Crystal, System, Functional, Remark, Result
Si3N4 on the polar faces of Al0.25Ga0.75N, "N vacancy (charge -1; 1.8 Å into the amorphous Si3N4 from the interface at the N face (000-1) of Al0.25Ga0.75N; nearest its centre are Si at 1.8 Å, Si at 1.9 Å and N at 2.6 Å) in a stack", PBEsol on HSE06 geometries, atoms' shifts narrowly missed their lab check; one small model of the interface, "initial-state N 1s BE with the defect minus that without it, for one atom 2.9 Å from the defect center -0.56 eV; initial-state N 1s BE with the defect minus that without it, for one atom 3.0 Å from the defect center -2.34 eV; defect-induced N 1s XPS binding energy shift in the initial-state approximation for the one atom of the lower-valued of 2 types located 3.1 Å from the center of the defect -0.50 eV; initial-state ΔBE(N 1s) due to the defect (single atom, higher ΔBE of 2 site types 3.1 Å from defect center) -0.13 eV; initial-state Ga 2p BE with the defect minus that without it, for one atom 3.2 Å from the defect center -0.09 eV; initial-state N 1s BE with the defect minus that without it, for one atom 3.2 Å from the defect center -0.65 eV"
SiO2 on Si3N4, "N vacancy (charge +1; 5.8 Å into the amorphous Si3N4 from the interface; nearest its centre are Si at 1.6 Å, Si at 1.6 Å and N at 2.5 Å) in a stack", PBEsol on HSE06 geometries, atoms' shifts narrowly missed their lab check; one small model of the interface; atoms move off their sites, "initial-state N 1s BE with the defect minus that without it, for one atom 3.2 Å from the defect center 0.24 eV; initial-state N 1s BE with the defect minus that without it, for one atom 3.3 Å from the defect center -0.36 eV; initial-state N 1s BE with the defect minus that without it, for one atom 3.4 Å from the defect center 0.00 eV; initial-state Si 2p BE with the defect minus that without it, for one atom 3.4 Å from the defect center 0.04 eV; initial-state N 1s BE with the defect minus that without it, for one atom 3.7 Å from the defect center 0.10 eV"
monoclinic HfO2(010) between TiN(001) electrodes with 3.7 more O per nm², "N vacancy (4.2 Å into the electrode from the electrode's outer plane; nearest its centre are Ti at 2.1 Å, Ti at 2.2 Å and Ti at 2.2 Å) in a stack", PBEsol on r2SCAN geometries, atoms' shifts narrowly missed their lab check; one small model of the interface, "initial-state N 1s BE with the defect minus that without it, for one atom 3.1 Å from the defect center 0.00 eV"